r2SCAN run on amorphous InGaZnO4 (cooled at 270 K/ps), O atom (bonded to 4 In; 3.77 Å from the defect) at interstitial H (charge -1; as H on metal; nearest metals In at 1.8 Å, In at 1.9 Å, In at 2.6 Å, Zn at 3.2 Å and In at 3.6 Å) (remark: not checked against measurements; a learned potential made the glass; usually not the lowest form at this charge; without the cell's charged background, about 0.2 eV higher per unit of positive charge; with the core hole its sign may differ) finished: O 1s binding energy shift without final-state effects, relative to the O average in the defect-free film = -0.35 eV, O 1s binding energy shift without final-state effects, relative to the same atom in the absence of the defect = -0.10 eV